First-principles data

Crystal	Space group	Functional	Result
BaAgTe2	P4/nmm, tetragonal	r2SCAN+rVV10	ε2 at 3 eV excluding the intraband (Drude) term 6.7; ε2 at 5 eV excluding the intraband (Drude) term 8.7
LaV2Ge2	I4/mmm, tetragonal	r²SCAN	ε2 at 0.5 eV excluding the intraband (Drude) term 23; ε2 at 0.75 eV excluding the intraband (Drude) term 28; ε2 at 1 eV excluding the intraband (Drude) term 30; ε2 at 1.25 eV excluding the intraband (Drude) term 21; ε2 at 1.5 eV excluding the intraband (Drude) term 20; ε2 at 2 eV excluding the intraband (Drude) term 19
Ca2HfTiP4	P2/m, monoclinic	r²SCAN	ε2 at 0.5 eV excluding the intraband (Drude) term 2.8; ε2 at 0.75 eV excluding the intraband (Drude) term 3.4; ε2 at 1 eV excluding the intraband (Drude) term 18; ε2 at 1.25 eV excluding the intraband (Drude) term 22; ε2 at 1.5 eV excluding the intraband (Drude) term 19; ε2 at 2 eV excluding the intraband (Drude) term 10
V2RhGa	I4/mmm	r²SCAN	ε2 at 0.5 eV excluding the intraband (Drude) term 36; ε2 at 0.75 eV excluding the intraband (Drude) term 43; ε2 at 1 eV excluding the intraband (Drude) term 48; ε2 at 1.25 eV excluding the intraband (Drude) term 43; ε2 at 1.5 eV excluding the intraband (Drude) term 36; ε2 at 2 eV excluding the intraband (Drude) term 34
HfZr2TaN	P4/mmm	r²SCAN	ε2 at 0.5 eV excluding the intraband (Drude) term 24; ε2 at 0.75 eV excluding the intraband (Drude) term 28; ε2 at 1 eV excluding the intraband (Drude) term 29; ε2 at 1.25 eV excluding the intraband (Drude) term 35; ε2 at 1.5 eV excluding the intraband (Drude) term 32; ε2 at 2 eV excluding the intraband (Drude) term 22
Pd5AlSb	P4/mmm, tetragonal	r²SCAN	ε2 at 3 eV excluding the intraband (Drude) term 10; ε2 at 5 eV excluding the intraband (Drude) term 5.4
quadruple perovskite LaCu3Mn4O12	-	r2SCAN+U	ε2 at 0.5 eV excluding the intraband (Drude) term 4.8; ε2 at 0.75 eV excluding the intraband (Drude) term 2.0; ε2 at 1 eV excluding the intraband (Drude) term 1.5; ε2 at 1.25 eV excluding the intraband (Drude) term 1.5; ε2 at 1.5 eV excluding the intraband (Drude) term 4.7; ε2 at 2 eV excluding the intraband (Drude) term 2.7
ScCuGa2	Pnma, orthorhombic	r²SCAN	ε2 at 0.5 eV excluding the intraband (Drude) term 31; ε2 at 0.75 eV excluding the intraband (Drude) term 31; ε2 at 1 eV excluding the intraband (Drude) term 29; ε2 at 1.25 eV excluding the intraband (Drude) term 27; ε2 at 1.5 eV excluding the intraband (Drude) term 31; ε2 at 2 eV excluding the intraband (Drude) term 32
Sr2Ir2Cu	Immm, orthorhombic	r²SCAN	ε2 at 3 eV excluding the intraband (Drude) term 11; ε2 at 5 eV excluding the intraband (Drude) term 6.5
Ca2Ag2Au15	R-3m	r²SCAN	ε2 at 0.5 eV excluding the intraband (Drude) term 96; ε2 at 0.75 eV excluding the intraband (Drude) term 29; ε2 at 1 eV excluding the intraband (Drude) term 21; ε2 at 1.25 eV excluding the intraband (Drude) term 16; ε2 at 1.5 eV excluding the intraband (Drude) term 19; ε2 at 2 eV excluding the intraband (Drude) term 6.5
Y4AlTeSe2	P2/m, monoclinic	r2SCAN+rVV10	ε2 at 0.5 eV excluding the intraband (Drude) term 25; ε2 at 0.75 eV excluding the intraband (Drude) term 25; ε2 at 1 eV excluding the intraband (Drude) term 20; ε2 at 1.25 eV excluding the intraband (Drude) term 14; ε2 at 1.5 eV excluding the intraband (Drude) term 12; ε2 at 2 eV excluding the intraband (Drude) term 8.9
Y3Rh9Sn3Si2	P-62m, hexagonal	r²SCAN	ε2 at 3 eV excluding the intraband (Drude) term 11; ε2 at 5 eV excluding the intraband (Drude) term 11
Mg2Pt3Zn	P-3m1, trigonal	r²SCAN	ε2 at 3 eV excluding the intraband (Drude) term 9.4; ε2 at 5 eV excluding the intraband (Drude) term 5.5
Y2Ru5AlSi2	P4/mbm, tetragonal	r²SCAN	ε2 at 0.5 eV excluding the intraband (Drude) term 53; ε2 at 0.75 eV excluding the intraband (Drude) term 22; ε2 at 1 eV excluding the intraband (Drude) term 19; ε2 at 1.25 eV excluding the intraband (Drude) term 14; ε2 at 1.5 eV excluding the intraband (Drude) term 14; ε2 at 2 eV excluding the intraband (Drude) term 13
Hf8RhPd3	P4/mmm, tetragonal	r²SCAN	ε2 at 3 eV excluding the intraband (Drude) term 17; ε2 at 5 eV excluding the intraband (Drude) term 10
ZrNbGe	I4/mmm, tetragonal	r²SCAN	ε2 at 0.5 eV excluding the intraband (Drude) term 39; ε2 at 0.75 eV excluding the intraband (Drude) term 36; ε2 at 1 eV excluding the intraband (Drude) term 35; ε2 at 1.25 eV excluding the intraband (Drude) term 28; ε2 at 1.5 eV excluding the intraband (Drude) term 26; ε2 at 2 eV excluding the intraband (Drude) term 26
MgAgSn2	P4/mmm, tetragonal	r²SCAN	ε2 at 3 eV excluding the intraband (Drude) term 11; ε2 at 5 eV excluding the intraband (Drude) term 3.0
Ca3RhSi3	Cmcm, orthorhombic	r²SCAN	ε2 at 0.5 eV excluding the intraband (Drude) term 15; ε2 at 0.75 eV excluding the intraband (Drude) term 17; ε2 at 1 eV excluding the intraband (Drude) term 16; ε2 at 1.25 eV excluding the intraband (Drude) term 17; ε2 at 1.5 eV excluding the intraband (Drude) term 19; ε2 at 2 eV excluding the intraband (Drude) term 18
VFe6Ge	P4/mmm, tetragonal	r²SCAN	ε2 at 3 eV excluding the intraband (Drude) term 18; ε2 at 5 eV excluding the intraband (Drude) term 8.0
IrZnSn	P4/nmm, tetragonal	r²SCAN	ε2 at 0.5 eV excluding the intraband (Drude) term 2.4; ε2 at 0.75 eV excluding the intraband (Drude) term 3.1; ε2 at 1 eV excluding the intraband (Drude) term 4.7; ε2 at 1.25 eV excluding the intraband (Drude) term 6.1; ε2 at 1.5 eV excluding the intraband (Drude) term 9.3; ε2 at 2 eV excluding the intraband (Drude) term 15
VRuRhZn	F-43m, cubic	r²SCAN	ε2 at 0.5 eV excluding the intraband (Drude) term 29; ε2 at 0.75 eV excluding the intraband (Drude) term 28; ε2 at 1 eV excluding the intraband (Drude) term 35; ε2 at 1.25 eV excluding the intraband (Drude) term 40; ε2 at 1.5 eV excluding the intraband (Drude) term 48; ε2 at 2 eV excluding the intraband (Drude) term 47
CoSc2IrO8	Cmmm, orthorhombic	r2SCAN+U	ε2 at 3 eV excluding the intraband (Drude) term 4.4; ε2 at 5 eV excluding the intraband (Drude) term 2.0
LaHg3	P6_3/mmc, hexagonal	r²SCAN	ε2 at 3 eV excluding the intraband (Drude) term 13; ε2 at 5 eV excluding the intraband (Drude) term 4.9
YPt4Ga2	P42/mnm	r²SCAN	ε2 at 3 eV excluding the intraband (Drude) term 13; ε2 at 5 eV excluding the intraband (Drude) term 6.7